formula  symmetry  system  functional  remark  result
aluminum nitride  -  Ge_N center, 0 charge state, S = 1/2, symmetry close to C1  HSE06 hybrid DFT  -  sum of Al atomic spin populations 0.26 electrons; sum of Ge atomic spin populations 0.46 electrons; sum of N atomic spin populations 0.28 electrons
alpha-Al2O3  R-3c  Cl on O's site next to interstitial H, charge +1, spin 1/2, about C1 symmetry  PBEsol on HSE06 geometries  this charge is never the stable one  sum of Al atomic spin populations 0.04 electrons; sum of Cl atomic spin populations 0.00 electrons; sum of H atomic spin populations 0.59 electrons; sum of O atomic spin populations 0.37 electrons
InGaZnO4  P2/m  Al on Ga's site next to a vacancy of Ga, Ga and Zn ordered in rows, charge -2, spin 1/2, about Cs symmetry  r2SCAN on HSE06 geometries  -  sum of Al atomic spin populations -0.01 electrons; sum of Ga atomic spin populations 0.00 electrons; sum of In atomic spin populations 0.00 electrons; sum of O atomic spin populations 1.00 electrons; sum of Zn atomic spin populations 0.02 electrons
silicon  -  Al_Si-In_Si pair, q = -1, S = 1/2, approximately C_3v symmetry  PBEsol on HSE06 geometries  -  sum of Al atomic spin populations 0.23 electrons; sum of In atomic spin populations 0.21 electrons; sum of Si atomic spin populations 0.56 electrons